DFT results

Q: What does SevenNet-l3i5 (machine-learned potential) give for PtCuAl3 (space group P-3m1) (remark: without LO-TO splitting)?
A: The highest Γ-point phonon frequency is 355 cm^-1.

Q: What does GGA-PBEsol give for Ge1 N4 Si2 (space group P2_1/m) (uniaxial strain ∥ [010]: +1%)?
A: The computed direct gap Eg,dir is 3.743 eV.

Q: What does GGA-PBE give for Al4 Ir1 (space group C2/m) (under 10 GPa pressure)?
A: The density of electronic states g(E) within roughly 0.2 eV on either side of the Fermi level is 0.310 states/eV per atom.

Task: estimate the GGA-PBE result for SnSiO4 (space group F-43m) (remark: doubtful).
Answer: average volume per atom 22.9 Å³/atom

Q: What does MACE-MPA-0 (machine-learned potential) give for SiO2 (space group P6222) (-3% biaxial strain in the (10-10) plane)?
A: The strain energy Es is 16.98 meV per atom and the average in-plane stress (σxx + σyy)/2 (tensile > 0) is -6.497 GPa.

Q: What does PBE0@PBE give for B2 Nb2 O7 S1 (space group Cm) (under biaxial strain of -3% in the (010) plane, other dimensions fixed)?
A: The computed energy band gap is 3.22 eV.

Task: estimate the B3LYP+D3(BJ) result for NaNbO2S (space group P4/mmm) (at 15 GPa).
Answer: computed direct gap Eg,dir 2.144 eV

Task: estimate the GGA-PBEsol result for Al4 Cu2 Ni3 Ru1 (space group P3m1).
Answer: formation enthalpy -0.29 eV/atom

Q: What does WC give for Ba1 I3 K1 (space group R-3)?
A: The average volume per atom is 49.6 Å³/atom.

Q: What does PBE+D3 give for Al1 Cu2 In1 O4 (space group P-6m2) (under 6 GPa pressure) (remark: doubtful: the differences between the cells may be largely numerical noise or rounding)?
A: The electron band mass is 0.61 m_0.

Q: What does HSE06@PBE give for Li7NbO6 (space group R3) (-1% biaxial strain in the (0001) plane)?
A: The computed direct gap Eg,dir is 6.141 eV.

Q: What does BLYP give for beta-Ge3N4 (space group P63/m) (+2% biaxial strain in the (0001) plane) (remark: doubtful)?
A: The hole effective mass mh* harmonically averaged over directions is 3.334 m_0.